DFT results

Formula & Space group & Case & Method & Remark & Result \\
\hline
bare AlN(101̄0) slab & - & etch step *AlCl + Cl2(g) → *AlCl-Cl + Cl (on 1 Al), where Cl is shared with Al (Cl2 splitting its Cl-Cl bond; once the site has reacted with 1 Cl2), supercell cross-section 0.93 nm² & r2SCAN+rVV10 & not checked against measurements; a higher saddle may lie on the way; a lower path may exist; a spin crossing wasn't calculated; the saddle covers only a later part of the step & activation barrier (from the start of the path) 0.07 eV; transition-state energy (relative to the separated reactants) -3.18 eV \\
adsorbed H atom on the Mo(100) surface & - & least strongly bound atom of the H adlayer (10.1 nm⁻², 8 per cell), lowest-energy site, other adatoms remaining on the surface & rev-vdW-DF2 & - & largest displacement of a host atom (in the cell, from all its H atoms together) 0.25 Å; strain energy of the host lattice (in the cell, from all its H atoms together) 0.49 eV \\
amorphous indium-zinc oxide (5:1 In:Zn) & - & O atom (bonded to 2 In and 2 Zn at 1.93 to 2.49 Å), quenched sample no. 7, free of defects & LAK on r2SCAN geometries & such values missed their lab check; a learned potential made the glass & quadrupole coupling C_Q of ¹⁷O -2.76 MHz \\
amorphous In-Zn oxide (In:Zn = 1:1) & - & In atom (bonded to 6 O at 2.13 to 2.32 Å), defect-free, quenched sample 6 & LAK on r2SCAN geometries & such values missed their lab check, which had only other elements; a learned potential made the glass & quadrupole coupling C_Q of ¹¹⁵In 211 MHz \\
triniobium aluminide & No. 223 & free-standing 0.2 nm thick (100) film, 1 atomic layer, Al/Nb planes on both faces, 300 K, current along the in-plane ⟨100⟩ axis of lower conductance & RPBE on rescaled r2SCAN geometries & not checked against measurements; functionals differ widely on its moments & ballistic conductance per width 1.93 G₀/nm; ballistic conductance per cross-sectional area 0.761 ×10¹⁵ S/m²; ratio to the bulk's ballistic conductance per area 0.792; ratio to the bulk's conductivity (at the same constant relaxation time) 1.22; share of the ballistic conductance in the majority spin channel 48 % \\
the aqueous oxidation of the Si-C bond of SiF3-CH2SiH3 (a cluster model of SiC or SiCO) by H2SO5 & - & 3 further explicit waters, etchant at 1 mol/L, its parts already together, multistep oxidation & PBE0-D3(BJ)/SMD//B3LYP-D4 & this method missed its lab check; the change with temperature is unreliable; B3LYP-D4 and ωB97M-V disagree, so the saddle may be misplaced & log10 of the Eyring rate per bond in s⁻¹ (80 °C, 1 mol/L of preassociated etchant) -7.4; log10 of the Eyring rate per bond in s⁻¹ (130 °C, 1 mol/L of preassociated etchant) -6.1 \\
moly disilicide & No. 139 & Nb diffusing interstitially & PBEsol on r2SCAN geometries & not checked against measurements; may not be converged with the cell's size & solution energy at the highest saddle (against bulk Nb) 8.78 eV \\
OH-terminated α-cristobalite SiO₂(101), 4.9 single SiOH/nm² & - & reaction O-Ta(NMe2)4* + O3 → O-Ta(NMe2)3(NMeCH2-OOOH)* (oxidant's insertion; following O-H* + Ta(NMe2)5 → O-Ta(NMe2)4* + HNMe2; the grafted Ta is bonded to one O of the surface), periodic surface cell, 1.63 nm² & r2SCAN+rVV10 & - & length of the new C-O bond in the product 1.47 Å; length of the new H-O bond in the product 0.97 Å \\